{"formula": "BaSr2Ca", "sg": "Pmmm", "xc": "r2SCAN", "cell volume per atom [Å3/atom]": 55}
{"formula": "Cs3F5", "sg": "Fdd2", "xc": "r2SCAN", "cell volume per atom [Å3/atom]": 23}
{"formula": "Cs6AuBr3F2", "sg": "C2/m", "xc": "r2SCAN+rVV10", "cell volume per atom [Å3/atom]": 38}
{"formula": "Ba3Sn11", "sg": "Immm", "xc": "r2SCAN", "cell volume per atom [Å3/atom]": 32}
{"formula": "Cr2CoRh9", "sg": "P4/mmm", "xc": "r2SCAN", "cell volume per atom [Å3/atom]": 13}
{"formula": "NiPd5", "sg": "Cmmm", "xc": "r2SCAN", "cell volume per atom [Å3/atom]": 14}
{"formula": "Ag2FeI4", "sg": "I-42m", "xc": "r2SCAN+U+rVV10", "cell volume per atom [Å3/atom]": 36}
{"formula": "La8GeSe4S3", "sg": "R-3m", "xc": "r2SCAN+rVV10", "cell volume per atom [Å3/atom]": 27}
{"formula": "Sr2MgSn2", "sg": "C2/m", "xc": "r2SCAN", "cell volume per atom [Å3/atom]": 32}
{"formula": "Pt3CuZn2", "sg": "P4/mmm", "xc": "r2SCAN", "cell volume per atom [Å3/atom]": 14}
{"formula": "Li2AgAl2", "sg": "R-3m", "xc": "r2SCAN", "cell volume per atom [Å3/atom]": 15}
{"formula": "parkerite-type Pd3Bi2Se2", "xc": "r2SCAN", "cell volume per atom [Å3/atom]": 22}
{"formula": "K5CuSb2", "sg": "R-3m", "xc": "r2SCAN+rVV10", "cell volume per atom [Å3/atom]": 35}
{"formula": "LaCoPN", "sg": "P4/nmm", "xc": "r2SCAN", "cell volume per atom [Å3/atom]": 14}
{"formula": "Zr2TaAg", "sg": "Pmmm", "xc": "r2SCAN", "cell volume per atom [Å3/atom]": 20}
{"formula": "KYO2", "sg": "P63/mmc", "xc": "r2SCAN", "cell volume per atom [Å3/atom]": 16}